[a learned potential] NiZnAl4 (I41/amd), pair: Al Zn: minimum MLIP antisite pair formation energy (cells relaxed with the MLIP, not with DFT) = 0.79 eV, energy above the parent crystal of the most favorable other chemical ordering, from a machine-learning interatomic potential in cells optimized by it and not by DFT (smallest cells, or any if clearly below the parent) = 63 meV/atom